Computed values

BaSrF4 [I41/amd] by DFT-HSE06 => computed electronic band gap 8.76 eV
Pb2CdO2Cl2 [C2/m] by DFT-HSE06 => computed electronic band gap 3.34 eV
NaTeF5 [Pbcm] by DFT-HSE06 => computed electronic band gap 6.59 eV
InSiS3 [P-31m] by GW (G0W0 from r2SCAN) => computed electronic band gap 3.02 eV